Calculated properties

1. Ni₃P(100) [I4̄]/CsH(100) [Fm3̄m] interface, coincidence cell 2: r2SCAN+rVV10 d_min (film–substrate) 1.58 Å, interface dipole (ID) 4.04 eV
2. CaRhIn₄ (Pmma): DFT-r2SCAN magnetic moment per atom 0.0 μB/atom